[r2SCAN+rVV10] Na4CdAs2 in R-3m, #166, neutral Na vacancy (10-fold site), supercell of 28 atoms (remark: doubtful): total magnetic moment per cell = 0.259 Bohr magnetons, maximum site-projected spin moment = 0.024 Bohr magnetons
[EV93] W3MoSSe7 in Pm, #6, neutral W-on-Se antisite defect (site 4 of 7), supercell of 24 atoms: total magnetic moment per cell = 2.014 Bohr magnetons, maximum site-projected spin moment = 1.295 Bohr magnetons
[rVV10] rhombohedral bismuth(III) selenide in R-3m, #166, Ni on the Bi site, 1/14 substitution (remark: doubtful): total magnetic moment per cell = 1.042 Bohr magnetons
[r2SCAN0] Hg4Zn2Se3Te3 in Pm, #6, As on the Te site (next to 4 Hg), 1/6 substitution (remark: doubtful): total magnetic moment per cell = 0.001 Bohr magnetons, maximum site-projected spin moment = 0.002 Bohr magnetons